Calculated properties

Sr2N [R-3m], on the lattice of Ca2N
functional: rVV10
electronic density of states near the Fermi level (within about 0.2 eV): 0.393 states/eV per atom
average electron speed at the Fermi level: 3.919 10⁵ m/s

IrInF6 [R-3m, No. 166]
functional: hybrid DFT (HSE06)
electron band mass: 0.94 mₑ